DFT results

Compound & Symmetry & System & Functional & Remark & Result \\
\hline
orthorhombic ordered Mg$_{0.5}$Cd$_{0.5}$Te & Pmn2$_{1}$ & - & sX-LDA & - & computed widest band gap in the vicinity of the Fermi level 1.873 eV; computed highest occupied to lowest unoccupied eigenvalue gap 1.873 eV \\
trigonal Sc$_{3}$HfAl$_{8}$ & P3m1 & neutral vacant Sc site (VSc) (next to 12 Al, 1 Hf and 3 Sc), relative to the pure elements, supercell of 36 atoms & optPBE-vdW & doubtful: it includes the strain energy of another functional's geometry & formation enthalpy 2.53 eV \\
hexagonal Sc$_{4}$GeN$_{3}$ & P6$_{3}$/mmc & Sn at the Ge position (SnGe), 1 in every 6 substituted & r2SCAN meta-GGA & - & mean density of states in a window of roughly ±0.4 eV centred on E$_{F}$ 0.188 states/eV per atom \\
tetragonal SrCu$_{4}$Sn$_{2}$ & I4/mcm & (101) surface, t$_{film}$ = 14.0 Å & r2SCAN meta-GGA & - & computed band gap E$_{g}$ 0.00 eV \\
cubic ordered ZnS$_{0.25}$Se$_{0.75}$ & P$\bar{4}$3m & Cl at the S position (ClS), 1 in every 4 substituted & r2SCAN meta-GGA & - & ΔE$_{sub}$ 1.74 eV \\
tetragonal Nb$_{5}$Pd$_{2}$ & I4/mmm & (100) surface, t$_{film}$ = 6.6 Å & rev-vdW-DF2 & - & WF 4.02 eV \\
hexagonal Sc$_{2}$N & P6$_{3}$mc & (11$\bar{2}$0) surface, t$_{film}$ = 9.6 Å & r²SCAN+D3(BJ) & - & mean density of states in a window of roughly ±0.2 eV centred on E$_{F}$ 0.901 states/eV per atom \\
Ca2CoPtN & P4/mmm & neutral N vacancy, 30-atom cell, from the pure elements & r2SCAN meta-GGA & doubtful: the cells may be in different spin or electronic states, so their differences needn't come from the stated change & formation enthalpy 2.48 eV \\